First-principles data

- Sc3YGaN5 in #63: DFT (PBEsol) (remark: doubtful: the cell and its end members may not have kept one structure) energy of mixing from Sc3Ga2N5 and Sc3Y2N5 in the I4/mmm structure 59.96 meV/atom